Computed values

With r²SCAN, we obtain for the (001) face of orthorhombic Ba$_{3}$ZnO$_{4}$ (Pnma) a surface energy γ of 0.58 J m⁻².
With r²SCAN, we obtain for the (0001) face of trigonal LiAsTeO$_{6}$ (P-31c) a surface energy γ of 0.26 J m⁻².
Calculations on the (107) face of tetragonal Fe$_{4}$Ni$_{5}$ (I4/mmm) with r²SCAN yield a surface energy γ of 2.42 J m⁻².
With r²SCAN+rVV10, we obtain for the (11-1) surface of CuGaTeS (Cc) a surface energy γ of 0.57 J m⁻².